Computed values

crystal & space group & system & functional & remark & result \\
\hline
tetragonal trisodium phosphate & #121 & lattice fixed to that of Ag3PO4 & GGA-PBEsol & - & hole mass (harmonic mean over directions) 4.897 m_e \\
Ge2SeTe & - & 2D slab, -1.5% uniaxial strain along the shortest lattice vector & DFT-LDA & - & hole mass (harmonic mean over directions) 0.103 m_e; energy relative to the unstrained cell 1.366 meV/atom; uniaxial stress, positive in tension -0.674 N/m \\
cubic Cs2H6Si & #225 & under uniaxial strain of -2% in the [001] direction & DFT-LDA & - & hole mass (harmonic mean over directions) 1.460 m_e; energy relative to the unstrained cell 0.528 meV/atom; uniaxial stress, positive in tension -0.485 GPa \\
NaNbTe2 & P-6m2 & - & r2SCAN meta-GGA & doubtful & hole mass (harmonic mean over directions) 0.884 m_e \\
rhombohedral Br6In2RbY & #146 & - & r2SCAN+rVV10 & - & hole mass (harmonic mean over directions) 1.427 m_e \\
K2HgSnS4 & C2 & - & DFT-LDA & - & hole mass (harmonic mean over directions) 2.259 m_e \\
rhombohedral S6SnTiZr & #146 & - & BEEF-vdW & doubtful & hole mass (harmonic mean over directions) 0.493 m_e \\
orthorhombic lithium orthotantalate & #31 & - & DFT-LDA & doubtful & hole mass (harmonic mean over directions) 3.247 m_e \\
rhombohedral O3RbSn2Tl & #166 & - & DFT-LDA & - & hole mass (harmonic mean over directions) 0.273 m_e \\
MgIn2O4 & Cmce & - & mBJ & - & hole mass (harmonic mean over directions) 1.210 m_e \\
Sc2CF2 & R-3m & - & TASK & doubtful & hole mass (harmonic mean over directions) 1.156 m_e \\
trigonal Ge6SSe4Te & #156 & - & GGA-PBEsol & doubtful: the gap is so narrow that the bands may be inverted & hole mass (harmonic mean over directions) 0.340 m_e \\
Pb2Y2ZnW2O12 & R-3 & +1% biaxial strain in the (0001) plane, other dimensions held & r2SCAN meta-GGA & - & hole mass (harmonic mean over directions) 0.988 m_e; energy relative to the unstrained cell 2.436 meV/atom; mean in-plane stress, positive in tension 3.371 GPa \\
tetragonal calcium squarate & #141 & under uniaxial strain of +1.6% in the [100] direction & r2SCAN meta-GGA & doubtful & hole mass (harmonic mean over directions) 3.471 m_e \\
cubic perovskite sodium niobate & - & - & HSE06 hybrid DFT & doubtful & hole mass (harmonic mean over directions) 1.490 m_e \\
trigonal GaIn7S4Se4 & #156 & -3% biaxial strain parallel to (0001) & r2SCAN+D3(BJ) & - & hole mass (harmonic mean over directions) 0.436 m_e; energy relative to the unstrained cell 15.96 meV/atom; mean in-plane stress, positive in tension -3.222 GPa \\
trigonal Al2LuO6Y & #164 & under uniaxial strain of +2% in the [1-100] direction & r2SCAN meta-GGA & - & hole mass (harmonic mean over directions) 1.258 m_e; energy relative to the unstrained cell 2.444 meV/atom; uniaxial stress, positive in tension 3.628 GPa \\
orthorhombic Cl3LiZn & #36 & - & vdW-DF-C09 & - & hole mass (harmonic mean over directions) 1.341 m_e \\
thiourea (CH4N2S) phase VI & #62 & at p = 3 GPa & r2SCAN+D3(BJ) & - & hole mass (harmonic mean over directions) 1.610 m_e \\
Sc4TeSe5 & C2 & +3.6% uniaxial strain along [100] & GGA-PBEsol & - & hole mass (harmonic mean over directions) 0.300 m_e; energy relative to the unstrained cell 6.146 meV/atom; uniaxial stress, positive in tension 2.274 GPa \\
trigonal InO8ScSe2 & #164 & - & r2SCAN meta-GGA & doubtful: two programs disagree under PBEsol & hole mass (harmonic mean over directions) 4.046 m_e \\
AgGaP2SeS5 & P1 & - & r2SCAN+D3(BJ) & doubtful & hole mass (harmonic mean over directions) 1.077 m_e \\
monoclinic Br6HfHg3Se2 & #14 & under +1.12% shear between [100] and [010] & GGA-PBEsol & - & hole mass (harmonic mean over directions) 1.178 m_e; energy relative to the unstrained cell 0.063 meV/atom; shear stress 0.138 GPa \\
rhombohedral MgO6Sn2Sr & #146 & - & r2SCAN meta-GGA & doubtful & hole mass (harmonic mean over directions) 3.116 m_e \\
rhombohedral AsCaIZn & #166 & under +1.8% shear between [1-100] and [0001] & DFT-LDA & - & hole mass (harmonic mean over directions) 0.276 m_e; energy relative to the unstrained cell 0.244 meV/atom; shear stress 0.157 GPa \\
orthorhombic Mo2ReTe8V & #44 & -1% biaxial strain parallel to (010) & rev-vdW-DF2 & - & hole mass (harmonic mean over directions) 1.709 m_e; energy relative to the unstrained cell 2.411 meV/atom; mean in-plane stress, positive in tension -1.536 GPa \\
rhombohedral BiCa2O6Sb & #148 & - & PBEsol+D3 & - & hole mass (harmonic mean over directions) 2.254 m_e \\
Zr3S2Se4 & P3m1 & - & r2SCAN+D3(BJ) & - & hole mass (harmonic mean over directions) 0.294 m_e \\
monoclinic Pb3SSeTe & #12 & +2.4% biaxial strain parallel to (100), zero out-of-plane strain & r2SCAN+rVV10 & doubtful & hole mass (harmonic mean over directions) 0.158 m_e \\
monoclinic O6ThTiZr & #8 & under uniaxial strain of +1.6% in the [100] direction & r2SCAN+rVV10 & - & hole mass (harmonic mean over directions) 1.520 m_e; energy relative to the unstrained cell 1.737 meV/atom; uniaxial stress, positive in tension 2.558 GPa \\
monoclinic Mo3O12W & #8 & +3% biaxial strain parallel to (001), zero out-of-plane strain & DFT-LDA & doubtful & hole mass (harmonic mean over directions) 1.852 m_e \\
hexagonal cesium manganese bromide & #194 & +2% biaxial strain parallel to (0001), zero out-of-plane strain & GGA-PBEsol & not the ground state; doubtful & hole mass (harmonic mean over directions) 1.195 m_e \\